Simulation summary

Within r²SCAN, YCu2BiO2Se2 in Cmm2 (at 5 GPa) is found to have a theoretical E_gap of 1.56 eV.
rhombohedral Ba2SbTaO6 in #148 (pressure: 6 GPa) was studied in HSE06@PBE, where its theoretical E_gap equals 2.61 eV.
Within HSE, Pd4Ir4Si3Ge in I4mm is found to have a theoretical E_gap of 0.00 eV.
tetragonal InRh2Pu2 in #127 was studied in TM, where its theoretical E_gap equals 0.00 eV.
Within HISS, NiV2Se6 in C2/m (on the lattice of NiNb2Se6) is found to have a theoretical E_gap of 0.00 eV.
rhombohedral CB4Cl6O in #160 (pressure: 1 GPa) was studied in DD-r2SCANH, where its theoretical E_gap equals 7.22 eV.
B2SbAs in Cm was studied in GW (G₀W₀@r2SCAN), where its theoretical E_gap equals 1.28 eV.
rhombohedral AlAuSe2 in #166 was studied in B1WC, where its theoretical E_gap equals 1.96 eV.
tetragonal NbHfPbBaO6 in #119 was studied in r²SCAN, where its theoretical E_gap equals 0.00 eV.
Within HSE, Ni4HfSi3 in Cmm2 (remark: doubtful: it relaxed to a cell whose proportions differ from the given one's by over 8%) is found to have a theoretical E_gap of 0.00 eV.
HgMg2Zn2STe4 in P1 (on the lattice of HgZn2Cd2STe4) was studied in HSE, where its theoretical E_gap equals 1.84 eV.
Within SG4, monoclinic Ni2Pd2TiHf2Sb4 in #6 (pressure: 8 GPa) is found to have a theoretical E_gap of 0.00 eV.
Within r²SCAN, W2Mo2Ni in P1 (-0.75% biaxial strain in the (001) plane) is found to have a theoretical E_gap of 0.00 eV.
Ge3Si3N8 in R3 (-0.75% biaxial strain in the (0001) plane) was studied in DD-r2SCANH, where its theoretical E_gap equals 5.32 eV.
Within r²SCAN, monoclinic SnAu2SbBi2 in #8 (pressure: 4 GPa) is found to have a theoretical E_gap of 0.00 eV.
triclinic InSeO3H in #2 (lattice fixed to that of InSeO3F) was studied in B1WC, where its theoretical E_gap equals 3.62 eV.